{"formula": "BaCoSi2", "case": "(100) film, about 10 Å thick (on the ordered crystal's own axes)", "xc": "DFT-r2SCAN", "work function φ [eV]": 2.9}
{"formula": "rhombohedral Ag4Sn2Se5(10-11) surface", "sg": "R-3m, rhombohedral", "case": "7.2 Å film", "xc": "HISS", "work function φ [eV]": 5.7}
{"formula": "monoclinic CuIrS2", "sg": "C2/m, monoclinic", "xc": "PET-OMAD-S (machine-learned potential)", "E_f [eV/atom]": -0.3}
{"formula": "orthorhombic Pb2CdSeTe2(100) surface", "sg": "Imm2, orthorhombic", "case": "8.7 Å film", "xc": "DFT-r2SCAN", "E_vac − E_CBM [eV]": 4.1}